Simulation summary

triclinic Nd$_2$As$_4$O$_9$ (space group P$\bar{1}$, No. 2)
functional: r²SCAN
compression modulus: 36 GPa

trigonal AgGaP$_2$Se$_6$ (space group P$\bar{3}$1c, No. 163)
functional: r2SCAN+rVV10
compression modulus: 31 GPa

tetragonal EuIr$_4$In$_2$Ge$_4$ (space group I$\bar{4}$2m, No. 121)
functional: r²SCAN
compression modulus: 149 GPa

monoclinic Cs$_3$LaAc$_2$S$_6$ (space group C2/m, No. 12)
functional: r2SCAN+rVV10
compression modulus: 40 GPa

hexagonal BaCo(CO$_3$)F$_2$ (space group P6$_3$, No. 173)
functional: r2SCAN+U
compression modulus: 68 GPa

triclinic CuC$_{10}$N$_4$H$_4$S$_4$Cl$_2$ (space group P$\bar{1}$, No. 2)
functional: r2SCAN+rVV10
compression modulus: 19 GPa

triclinic LiMoS$_2$ (space group P$\bar{1}$, No. 2)
functional: r²SCAN
compression modulus: 87 GPa

AgAu2SiTe4 (space group I-42m)
functional: r2SCAN+rVV10
compression modulus: 59 GPa

TmFe4Al8 (space group I4/mmm)
functional: r²SCAN
compression modulus: 121 GPa

orthorhombic SrYPt$_2$ (space group Pmn2$_1$, No. 31)
functional: r²SCAN
compression modulus: 79 GPa

trigonal PtSeS (space group P3m1, No. 156)
functional: r2SCAN+rVV10
compression modulus: 49 GPa

CaTi4Se8 (space group R-3m)
functional: r²SCAN
compression modulus: 38 GPa

Sc2Ni3Rh (space group R-3m)
functional: r²SCAN
compression modulus: 164 GPa

HfNiCuZn (space group F-43m)
functional: r²SCAN
compression modulus: 156 GPa

Ba2TeSe5 (space group Cm)
functional: r2SCAN+rVV10
compression modulus: 33 GPa

tetragonal La$_{12}$In$_3$Bi (space group P4/mmm, No. 123)
functional: r²SCAN
compression modulus: 36 GPa

monoclinic La$_7$Zn$_3$ (space group C2/m, No. 12)
functional: r²SCAN
compression modulus: 35 GPa

ZrZn2Sb (space group I-4m2)
functional: r²SCAN
compression modulus: 101 GPa

tetragonal Sc$_3$GeN (space group P4/mbm, No. 127)
functional: r²SCAN
compression modulus: 121 GPa

triclinic As$_2$Se$_2$S (space group P$\bar{1}$, No. 2)
functional: r2SCAN+rVV10
compression modulus: 20 GPa

Ag2MgGeO4 (space group I-4)
functional: r²SCAN
compression modulus: 103 GPa

Nb5Zn (space group P4/mmm)
functional: r²SCAN
compression modulus: 168 GPa

C20H16Cl2N2O4Zn2 (space group P-1)
functional: r2SCAN+rVV10
compression modulus: 21 GPa

tetragonal RhPt$_9$Al$_2$ (space group P4/mmm, No. 123)
functional: r²SCAN
compression modulus: 250 GPa

hexagonal ScAgAl (space group P6$_3$/mmc, No. 194)
functional: r²SCAN
compression modulus: 90 GPa

rhombohedral Sc$_2$Ga$_2$Te (space group R$\bar{3}$m, No. 166)
functional: r²SCAN
compression modulus: 76 GPa

Ag7Te (space group Fm-3m)
functional: r²SCAN
compression modulus: 86 GPa

rhombohedral Ba$_2$CaB$_6$O$_{12}$ (space group R$\bar{3}$, No. 148)
functional: r²SCAN
compression modulus: 56 GPa

orthorhombic MnRhSi (space group Pnma, No. 62)
functional: r²SCAN
compression modulus: 155 GPa

tetragonal Sc$_2$RuSnC (space group P4/mmm, No. 123)
functional: r²SCAN
compression modulus: 137 GPa

orthorhombic Sc$_3$As$_2$Se (space group Immm, No. 71)
functional: r²SCAN
compression modulus: 90 GPa

orthorhombic CaGa$_2$Se$_2$S$_2$ (space group Cccm, No. 66)
functional: r²SCAN
compression modulus: 39 GPa